First-principles data

Within r²SCAN ΔSCF on r²SCAN+rVV10 geometries, a surface Co atom (bonded to 9 Co, and to Si of the adsorbate; 0.1 Å above the adsorbate-free surface's top heavy atom; one of 2 alike) beside reacted SiHMe3 (split into C3H9Si (on Co) and H (on Co)) on clean (0001) surface of cobalt (coverage 1.19 per nm²) (remark: its lab check passed, but had no case like this; other products may be lower; about the mean of a spin-split line) is found to have a Co 2p3/2 binding energy shift relative to the substrate peak of -0.12 eV, an initial-state contribution to the substrate-referenced cobalt 2p3/2 binding-energy shift of -0.12 eV and a final-state contribution to the Co 2p3/2 core-level shift relative to the substrate peak of 0.00 eV.
Within r²SCAN ΔSCF on r²SCAN+rVV10 geometries, a surface Co atom (bonded to 7 Si, and to S of the adsorbate; 0.7 Å below the adsorbate-free surface's top heavy atom) beside reacted SOCl2 (split into OS (on Co and Si) and 2 × Cl (on Co and Si)) on clean Si-Co-Si trilayer-terminated CoSi2(111) (coverage 0.91 per nm²) (remark: its lab check passed, but had no case like this; other products may be lower) is found to have a Co 2p3/2 binding energy shift relative to the substrate peak of 0.00 eV, an initial-state contribution to the substrate-referenced cobalt 2p3/2 binding-energy shift of 0.07 eV and a final-state contribution to the Co 2p3/2 core-level shift relative to the substrate peak of -0.07 eV.